DFT results

Q: What does PBEsol give for the band of the Si-O stretch of OH bonded to Si (mixed with the motion of the slab's own bonds; the lower in wavenumber of 2 such; 4 modes per cell) at the reacting site before the step O-H* + SiMe3(NEt2) → O-SiMe2(NEt2)* + CH4 on amorphous SiO2 with 4.1 OH per nm² (1.5 nm² cell) (remark: such values missed their lab check in r2SCAN+rVV10; one small patch, and a learned potential made the glass)?
A: The intensity-weighted band center in the harmonic approximation is 944 1/cm.